DFT results

Compound, Case, Method, Remark, Stable defect charge state q from VBM to CBM of Si [e]
Hf on Si's site near the interface of Hf0.5Zr0.5O2/SiO2 on Si(001), "amorphous Hf₀.₅Zr₀.₅O₂ side of the first SiO₂/Hf₀.₅Zr₀.₅O₂ boundary, interface 2, depth 0.1 Å, site coordinated to 4 O", TASK, one site in one model; shallow levels aren't counted, 0.00
near-interface N_Si–H complex in SiO₂/Si(001) model 2, "0.8 Å deep in a-SiO₂, measured from interface 1", HISS, one site in one model; shallow levels aren't counted; includes a wider rearrangement of the stack; its depth differs with its charge, 0.00
Si dangling bond (backed by two Si and one O) with added O near the interface of Al2O3 on Si(001), "0.6 Å deep in Si, interface 2, bottom Si(001)/Al₂O₃ interface", hybrid DFT (HSE06), one site in one model; shallow levels aren't counted; a lower structure may be missing; the passivant also bonds to other atoms, -1
V_Si-2H complex near the Si₃N₄/Si(001) interface, 1.2 Å from interface 1 on the Si side, DFT (r2SCAN), one site in one model; shallow levels aren't counted; includes a wider rearrangement of the stack, 0.00